DFT results

SiH3Cl(ads) on TiSi2(111) (C54 phase, Si-terminated, precovered with N(CH3)2 at 3.7 × 10¹⁴ cm⁻²), 1.36 nm² cell by rev-vdW-DF2 (remark: an adsorbed state may be short-lived; it may split as it lands) → adsorbate Si–H bond length 1.49 Å, adsorbate Si–Cl bond length 2.08 Å
SiH3Cl on Si-terminated tetragonal WSi2(112) with 4.8 CH3 nm⁻² preadsorbed, 1.24 nm² cell by rev-vdW-DF2 → adsorbate Si–H bond length 1.49 Å, adsorbate Si–Cl bond length 2.07 Å